According to SCAN, a neutral I vacancy (next to 6 Sr) in SrCaNI (P-6m2) (32-atom cell, from the pure elements) (remark: doubtful: it includes the strain energy of another functional's geometry) has a defect formation enthalpy ΔHf of 3.59 eV.
At the vdW-DF2 level, a neutral vacancy on the hydrogen sublattice in tetragonal antiperovskite ClHLi2O (supercell size: 40 atoms, reference: pure elements) (remark: doubtful: it includes the strain energy of another functional's geometry) shows a defect formation enthalpy ΔHf of 2.34 eV.